| Formula | Space group | Case | Method | Remark | Result | measured |
|---|---|---|---|---|---|---|
| Rb$_2$Ni$_3$S$_4$ (rubidium nickel sulfide) | Fmmm, No. 69 | -2.25% uniaxial strain along [010], other dimensions held | DFT (PBEsol) | doubtful | mean clamped-ion dielectric constant 7.333; direction-averaged n(0) 2.708 | - |
| t-hafnium(IV) oxide | - | - | DFT (PBE) | - | mean clamped-ion dielectric constant 5.024 | HfO2 (phase not stated): electronic permittivity = 4 (from refractive index squared) |
| rutile TiO2 | P42/mnm | - | DFT (PBEsol) | - | mean clamped-ion dielectric constant 7.957; direction-averaged n(0) 2.821 | electronic permittivity = 7.37 (rutile, weighted mean over directions), refractive index = 2.7 (rutile, in air) |
| 10H-carborundum | P3m1, No. 156 | +1.2% biaxial strain in the (0001) plane | DFT (r2SCAN) | - | mean clamped-ion dielectric constant 6.667 | unstrained SiC (α): electronic permittivity = 6.7 (from n squared) |
| hexagonal dilithium peroxide | P6$_3$/mmc, No. 194 | - | DFT (LDA) | - | mean clamped-ion dielectric constant 3.206; direction-averaged n(0) 1.790; signed birefringence (n$_ε$ − n$_ω$) 0.333 | - |
| rock-salt lead monotelluride | - | +2% biaxial strain in the (001) plane | DFT (PBEsol) | doubtful | mean clamped-ion dielectric constant 28.49; direction-averaged n(0) 5.338 | unstrained PbTe (Fm-3m): electronic permittivity = 33 (300 K), refractive index = 5.48 (at 18520 nm) |
| Cd$_3$ZnS$_4$ (cadmium zinc sulfide) | P$\bar{4}$3m, No. 215 | - | DFT (PBEsol) | doubtful | mean clamped-ion dielectric constant 6.422 | - |
| GeSi$_5$N$_8$ | R$\bar{3}$m, No. 166 | - | PBEsol+D3(BJ) | - | mean clamped-ion dielectric constant 5.534; direction-averaged n(0) 2.352; signed birefringence (n$_ε$ − n$_ω$) 0.023 | - |
| Al$_4$P$_2$AsSb | Pmm2, No. 25 | - | DFT (PBE) | doubtful | mean clamped-ion dielectric constant 9.616; direction-averaged n(0) 3.101 | - |
| hafnium zirconate | Cmmm, No. 65 | at 12 GPa | DFT (PBEsol) | - | mean clamped-ion dielectric constant 4.938; direction-averaged n(0) 2.222; frequency of the lowest Γ-point optical mode (negative values denote imaginary frequencies) -25.17 cm⁻¹ | - |
| WMoO$_6$ (tungsten molybdenum oxide) | P4cc, No. 103 | - | DFT (PBEsol) | doubtful | mean clamped-ion dielectric constant 8.553; direction-averaged n(0) 2.925 | - |
| boron antimonide | P6$_3$mc, No. 186 | - | DFT (PBE) | - | mean clamped-ion dielectric constant 10.94; direction-averaged n(0) 3.307 | - |
| zinc telluride | F$\bar{4}$3m, No. 216 | +1% biaxial strain in the (001) plane | PBE+D3(BJ) | doubtful | mean clamped-ion dielectric constant 8.903 | unstrained ZnTe (sphalerite, F-43m): electronic permittivity = 7.28 |
| MgCdTe$_2$ (magnesium cadmium telluride) | R3m, No. 160 | - | DFT (PBEsol) | doubtful | mean clamped-ion dielectric constant 7.029; direction-averaged n(0) 2.651 | - |
| SrMg$_2$N$_2$ (strontium magnesium nitride) | P$\bar{3}$m1, No. 164 | -3.6% biaxial strain in the (0001) plane | DFT (PBEsol) | - | mean clamped-ion dielectric constant 6.240; direction-averaged n(0) 2.498 | - |
| wurtzite zinc monoxide | P6$_3$mc, No. 186 | +3% shear strain between [11-20] and [0001] | DFT (LDA) | doubtful | mean clamped-ion dielectric constant 5.290 | unstrained ZnO (P63mc): electronic permittivity = 3.72 |